| Crystal | Space group | System | Theory | Remark | Conduction-band effective mass [m_0] | experimental value |
|---|---|---|---|---|---|---|
| GaFeCs$_2$S$_4$ | C2 | - | DFT-LDA | doubtful | 3.20 | - |
| SnSi$_5$ | P31m | - | DFT (PBE) | doubtful: the gap is so narrow that the bands may be inverted | 0.29 | - |
| BiIn2GaO6 | R3 | - | DFT (PBE) | - | 0.58 | - |
| ordered Si$_{0.5}$Ge$_{0.5}$ | Cm | +2.4% strain along [010], no Poisson relaxation | DFT-LDA | - | 0.28 | - |
| 3C-SiC | F-43m | -1.5% biaxial strain in the (111) plane | GLLB-SC | - | 0.30 | unstrained SiC (3C, F-43m): electron mass 0.32 m_e (conductivity) |
| ZrSi$_3$O$_8$ | R3m | at the lattice parameters of GeSi$_3$O$_8$ | DFT (PBE) | - | 0.68 | - |
| AlInSc$_3$N$_5$ | I4mm | - | DFT (PBE) | - | 0.25 | - |
| Mg2Zn3S4Se | R3m | +1.5% uniaxial strain along [11-20] | DFT (PBE) | - | 0.18 | - |